bare Co(0001) slab, reaction C4H10O3P* + H2O → BuPO3H2 + OH* at a full inhibitor layer of butylphosphonic acid (bound by BuPO3H2 → PC4H10O3* + ½ H2; 5.4 per nm²), 1.47 nm² cell, gas at 10 Pa | transition-state theory on optB88-vdW//r²SCAN+rVV10 (remark: r2SCAN+rVV10 missed its lab check on layers' densities and losses; a structure isn't fully relaxed) | Arrhenius activation energy for desorption of the gaseous product at 250 °C 1.16 eV | common logarithm of k_des in s⁻¹ for the volatile product at 250 °C 10.9
a-Ta2O5 (4.7 OH/nm²) bearing O-MoOF3* from O-H* + MoOF4 → O-MoOF3* + HF, reaction MoOF3* + H2 → MoHOF2* + HF, 1.27 nm² cell, gas at 10 Pa | transition-state theory on optB88-vdW//r²SCAN+rVV10 (remark: not checked against measurements; one patch of a glass that a learned potential made; the precursor's own reaction is doubtful; the slab has a lower form; with estimated vibrations) | Arrhenius activation energy for desorption of the gaseous product at 250 °C 0.34 eV | common logarithm of k_des in s⁻¹ for the volatile product at 250 °C 12.7
NH2- and H-passivated Si(100)-(2×1) with one of each on every dimer and the NH2 groups lined up on a single side of the row, reaction N-H* + MoOCl4 → N-MoOCl3* + HCl, 1.18 nm² cell, gas at 10 Pa | transition-state theory on optB88-vdW//r²SCAN+rVV10 (remark: not checked against measurements; the adsorbed by-product has given its proton to another atom) | Arrhenius activation energy for desorption of the gaseous product at 250 °C 1.05 eV | common logarithm of k_des in s⁻¹ for the volatile product at 250 °C 6.9
amorphous Al2O3 with 7.2 F per nm², reaction F* + MoCl5 → Cl* + MoFCl4, 1.11 nm² cell, gas at 10 Pa | transition-state theory on rev-vdW-DF2//r²SCAN+rVV10 (remark: not checked against measurements; one patch of a glass that a learned potential made; other bonds change too; the slab has a lower form; with estimated vibrations) | Arrhenius activation energy for desorption of the gaseous product at 250 °C 2.38 eV | common logarithm of k_des in s⁻¹ for the volatile product at 250 °C -5.8
TiN(111) capped by 1 ML O in the next-layer N positions, with one in three O bearing H, reaction O-H* + Hf(OiPr)4 → O-Hf(OiPr)3* + iPrOH (Hf(OiPr)4 = tetraisopropoxohafnium), 1.62 nm² cell, gas at 10 Pa | transition-state theory on optB88-vdW//r²SCAN+rVV10 (remark: not checked against measurements) | Arrhenius activation energy for desorption of the gaseous product at 250 °C 1.27 eV | common logarithm of k_des in s⁻¹ for the volatile product at 250 °C 6.8
amorphous SiO2 with 4.1 OH per nm², reaction O-H* + Ru(EtCp)2 → O-Ru(EtCp)* + EtCpH (Ru(EtCp)2 = bis(ethylcyclopentadienyl)ruthenium) at a full inhibitor layer of (dimethylamino)dimethyl(3,3,3-trifluoropropyl)silane (bound by SiMe2(C2H4CF3)(NMe2) + H* → SiC5H10F3* + C2H7N; 2.1 per nm²), less one molecule per cell,, 1.45 nm² cell, gas at 10 Pa | transition-state theory on HSE06-D3(BJ)//r²SCAN+rVV10 (remark: not checked against measurements; one patch of a glass that a learned potential made; the slab has a lower form; with estimated vibrations) | Arrhenius activation energy for desorption of the gaseous product at 250 °C 1.12 eV | common logarithm of k_des in s⁻¹ for the volatile product at 250 °C 9.7
bare Cu(111) slab, reaction [C2H2N3]* + Ru(tmm)(CO)3 → [C2H2N3]Ru(tmm)(CO)2* + CO (Ru(tmm)(CO)3 = tricarbonyl(trimethylenemethane)ruthenium) at a full inhibitor layer of 1,2,4-triazole (bound by triazole → C2H2N3* + ½ H2; 5.4 per nm²), 1.48 nm² cell, gas at 10 Pa | transition-state theory on r²SCAN+rVV10 (remark: not checked against measurements; with estimated vibrations) | Arrhenius activation energy for desorption of the gaseous product at 250 °C 0.31 eV | log10 of the attempt frequency for desorption of the volatile product in s⁻¹ at 250 °C 14.5 | common logarithm of k_des in s⁻¹ for the volatile product at 250 °C 11.5
hydroxylated m-ZrO2(-111) with 4.5 × 10¹⁴ bridging OH/cm², reaction Ru(C6H6)(chd) → Ru(C6H6)* + chd (Ru(C6H6)(chd) = (benzene)(1,3-cyclohexadiene)ruthenium), 1.33 nm² cell, gas at 10 Pa | transition-state theory on ωB97M-V//r²SCAN+rVV10 (remark: not checked against measurements) | Arrhenius activation energy for desorption of the gaseous product at 250 °C 0.65 eV | common logarithm of k_des in s⁻¹ for the volatile product at 250 °C 10.3
amorphous HfO2 film surface with an areal OH density of 6.7/nm², reaction O-H* + Hf(OiPr)4 → O-Hf(OiPr)3* + iPrOH (Hf(OiPr)4 = tetraisopropoxohafnium) at a full inhibitor layer of bis(dimethylamino)dimethylsilane (bound by SiMe2(NMe2)2 + H* → SiC4H12N* + C2H7N; 1.7 per nm²), 1.19 nm² cell, gas at 10 Pa | transition-state theory on r²SCAN+rVV10 (remark: not checked against measurements; a surface atom is drawn up, over an unknown barrier; one patch of a glass that a learned potential made; with estimated vibrations) | Arrhenius activation energy for desorption of the gaseous product at 250 °C 0.73 eV | log10 of the attempt frequency for desorption of the volatile product in s⁻¹ at 250 °C 17.4 | common logarithm of k_des in s⁻¹ for the volatile product at 250 °C 10.4
disordered RuO2 layer on Ru(0001), with 3.8 OH per nm² (a model of ruthenium's native oxide), reaction O-H* + Zr(NMe2)4 → O-Zr(NMe2)3* + HNMe2 (Zr(NMe2)4 = tetrakis(dimethylamido)zirconium), 1.57 nm² cell, gas at 10 Pa | transition-state theory on r²SCAN+rVV10 (remark: not checked against measurements; one patch of a glass that a learned potential made) | Arrhenius activation energy for desorption of the gaseous product at 250 °C 1.37 eV | log10 of the attempt frequency for desorption of the volatile product in s⁻¹ at 250 °C 17.9 | common logarithm of k_des in s⁻¹ for the volatile product at 250 °C 4.7
Cu2O(100) with 5.6 bridging OH per nm² (a model of copper's native oxide), carrying the product of CoCp(CO)2 → C7H4CoO2* + H* (by C-H scission), reaction Co(CO)2(C5H4)* + H2 → Co(CO)(C5H4)(H2)* + CO (with the co-reactant's H-H bond parted), 1.43 nm² cell, gas at 10 Pa | transition-state theory on r²SCAN+rVV10 (remark: not checked against measurements; the precursor's own reaction is doubtful; with estimated vibrations) | Arrhenius activation energy for desorption of the gaseous product at 250 °C 0.17 eV | log10 of the attempt frequency for desorption of the volatile product in s⁻¹ at 250 °C 14.2 | common logarithm of k_des in s⁻¹ for the volatile product at 250 °C 12.6
AlN(0001), with NH2 on three in four of the top Al atoms and NH3 on the rest, carrying the product of N-H* + MoO2(acac)2 → N-MoO(OH)(acac)2*, reaction MoO(OH)(acac)2* + H2 → MoHO(OH)(acac)* + Hacac, 1.00 nm² cell, gas at 10 Pa | transition-state theory on optB88-vdW//r²SCAN+rVV10 (remark: not checked against measurements; the polar slab has an unscreened field; the precursor's own reaction is doubtful; with estimated vibrations) | Arrhenius activation energy for desorption of the gaseous product at 250 °C 0.98 eV | common logarithm of k_des in s⁻¹ for the volatile product at 250 °C 7.7